Within DFT-r2SCAN, iodine interstitial migration in Mo in #229 (at the energy maximum along the 3D migration pathway, I 8-fold coordinated by Mo, host Mo pushed off regular sites) is found to have a shortest I-Mo distance of 2.37 Å, a distance of I from the nearest ideal Mo site (a vacated one) of 1.62 Å and a length of I's hop of 1.12 Å.